wurtzite GaN, pair made of a Li atom occupying a Ga lattice site and an In atom occupying a Ga lattice site, charge 0, spin 1, about C1 symmetry, nucleus: Ga with 4 N at 1.92 to 1.94 Å, 1.94 Å from the atom with the most spin by PBEsol on HSE06 geometries -> ⁶⁹Ga quadrupole coupling constant 9.79 MHz, Voronoi spin population of the atom -0.001 electrons